Computed values

HSE06 (partly with r²SCAN force constants) + T-matrix and Boltzmann transport gives an As interstitial defect (As_i) in alpha-alumina [R-3c] (charge state +3, free-carrier scattering neglected, defect concentration 1 × 10²⁰ cm⁻³, T = 300 K, RTA) (remark: the same calculation in r2SCAN missed its lab check on dopants that give free carriers; the defect's scattering is probably a little low) a phonon frequency (below which 50% of the heat is carried) of 3.5 THz and a phonon mean free path (below which 50% of the heat is carried) of 69 nm.
HSE06 (partly with r²SCAN force constants) + T-matrix and Boltzmann transport gives Sb incorporated on the C sublattice (Sb_C) in 4H-silicon carbide [P63mc] (4H polytype, C(h) site, q = +1, no phonon-carrier scattering, defect concentration 1×10²⁰ cm⁻³, T = 300 K, RTA) (remark: the same calculation in r2SCAN missed its lab check on dopants that give free carriers; the defect's scattering is probably a little low; from a small supercell, whose images affect the defect strongly) a phonon frequency (below which 50% of the heat is carried) of 2.6 THz and a phonon mean free path (below which 50% of the heat is carried) of 860 nm.
HSE06 (partly with r²SCAN force constants) + T-matrix and Boltzmann transport predicts that interstitial Li in C [Fd-3m] (charge -1, no free-carrier scattering, 1e20 defects/cm³, 300 K, relaxation-time approximation) (remark: the same calculation in r2SCAN missed its lab check on dopants that give free carriers; from a small supercell, whose images affect the defect strongly) has a phonon frequency (below which 50% of the heat is carried) of 6.2 THz and a phonon mean free path (below which 50% of the heat is carried) of 1900 nm.
HSE06 (partly with r²SCAN force constants) + T-matrix and Boltzmann transport predicts that vanadium incorporated on the Al sublattice in aluminum nitride (charge state 0, 2 unpaired spins, defect concentration 1e20 cm⁻³, at 300 K in the relaxation time approximation) (remark: the same calculation in r2SCAN missed its lab check; leaves out scattering by the defect's spin or reorientation) has a phonon frequency (below which 50% of the heat is carried) of 3.6 THz and a phonon mean free path (below which 50% of the heat is carried) of 450 nm.